CuMg4O5 (110) in I4/mmm, #139, 8.4 Å film by DFT-r2SCAN => DOS near EF (about ±0.2 eV) 0.095 states/eV per atom, spin polarization P close to the Fermi level -99.93 %, maximum spin magnetic moment on a single atom 0.754 μB
Fe6GeSi in P4/mmm, neutral Fe vacancy (next to 8 Fe, 2 Ge and 2 Si), 32-atom cell by DFT-PBEsol => DOS near EF (about ±0.4 eV) 0.883 states/eV per atom, spin polarization P close to the Fermi level -48.70 %, net spin magnetic moment per cell 47.14 μB, maximum spin magnetic moment on a single atom 2.181 μB
Hg2U (10-10) in P6/mmm, #191, 17.6 Å film by DFT (LDA) => surface energy 1.3 J/m^2
Ru3Te8 in R-3, #148, neutral interstitial O atom, 33-atom cell, Ru-rich by DFT-r2SCAN => defect formation enthalpy ΔHf -0.7 eV